Simulation summary

formula, space group, case, functional, remark, result
wurtzite GaN, -, Li interstitial defect adjacent to Zn substituting for Ga, DFT (r2SCAN), -, binding energy of the complex for (Zn_Ga–Li_i)^× from Zn_Ga′ + Li_i^• (isolated defects minus complex) 0.74 eV
HfO2, Pca21, F on O's site next to a vacancy of Hf, hybrid DFT (HSE06), the host may rearrange around F_O–v_Hf(0); F_O–v_Hf can rearrange into a lower defect; the host may rearrange around v_Hf(-1); v_Hf can rearrange into a lower defect, binding energy of the complex for (F_O–V_Hf)^× from F_O^• + V_Hf′ (isolated defects minus complex) 1.04 eV
4H-SiC, P63mc, interstitial C next to interstitial O, hybrid DFT (HSE06), -, binding energy of the complex for (C_i–O_i)^•• from C_i^•• + O_i^× (isolated defects minus complex) 2.97 eV; binding energy of the complex for (C_i–O_i)^• from C_i^• + O_i^× (isolated defects minus complex) 2.83 eV; binding energy of the complex for (C_i–O_i)^× from C_i^× + O_i^× (isolated defects minus complex) 2.40 eV; binding energy of the complex for (C_i–O_i)′ from C_i′ + O_i^× (isolated defects minus complex) 2.19 eV; binding energy of the complex for (C_i–O_i)′′ from C_i^× + O_i′′ (isolated defects minus complex) 1.70 eV
anatase TiO2, -, H interstitial defect adjacent to Mg substituting for Ti, hybrid DFT (HSE06), the host may rearrange around Mg_Ti–H_i(+2); the host may rearrange around Mg_Ti(+1), binding energy of the complex for (Mg_Ti–H_i)^•• from Mg_Ti^• + H_i^• (isolated defects minus complex) 0.16 eV
alpha-quartz SiO2, P3221, K interstitial defect adjacent to C substituting for O, PBE0, C_O–K_i(+2) may not be converged, binding energy of the complex for (C_O–K_i)^•• from C_O^• + K_i^• (isolated defects minus complex) 0.20 eV
zircon-type HfSiO4, -, H interstitial defect adjacent to a vacancy on the Si sublattice, DFT (r2SCAN), the host may rearrange around v_Si–H_i(0); v_Si can rearrange into a lower defect, binding energy of the complex for (V_Si–H_i)^× from V_Si′ + H_i^• (isolated defects minus complex) 2.74 eV
ordered Hf0.5Zr0.5O2, Pc, "vacancy on the O sublattice adjacent to Si substituting for Hf, an ordered alloy", PBE0, -, binding energy of the complex for (Si_Hf–V_O)^•• from Si_Hf^× + V_O^•• (isolated defects minus complex) 1.39 eV; binding energy of the complex for (Si_Hf–V_O)^× from Si_Hf^× + V_O^× (isolated defects minus complex) 0.70 eV; binding energy of the complex for (Si_Hf–V_O)′ from Si_Hf′ + V_O^× (isolated defects minus complex) 0.85 eV
zinc-blende ZnS, F-43m, Cl on S's site next to a vacancy of S, hybrid DFT (HSE06), the host may rearrange around Cl_S–v_S(0), binding energy of the complex for (Cl_S–V_S)^× from Cl_S^• + V_S′ (isolated defects minus complex) 0.74 eV
diamond-cubic Ge, Fd-3m, P on Ge's site next to Si on Ge's site, hybrid DFT (HSE06), -, binding energy of the complex for (P_Ge–Si_Ge)^• from P_Ge^• + Si_Ge^× (isolated defects minus complex) 0.01 eV
h-BN, -, nitrogen–boron divacancy, hybrid DFT (HSE06), the host may rearrange around v_B–v_N(+2); v_B can rearrange into a lower defect, binding energy of the complex for (V_B–V_N)^•• from V_B^× + V_N^• + h⁺ (isolated defects minus complex) 3.79 eV
m-ZrO2, -, Ta substituting for Zr adjacent to C substituting for O, DFT (r2SCAN), the host may rearrange around C_O–Ta_Zr(+7); C_O–Ta_Zr(+7) may not be converged; C_O(+6) may not be converged, binding energy of the complex for (C_O–Ta_Zr)^••••••• from C_O^•••••• + Ta_Zr^• (isolated defects minus complex) -1.04 eV
cubic GaP, -, H interstitial defect adjacent to Te substituting for P, DFT (r2SCAN), Te_P–H_i(+2) is lower with its parts further apart, binding energy of the complex for (Te_P–H_i)^•• from Te_P^• + H_i^• (isolated defects minus complex) -0.46 eV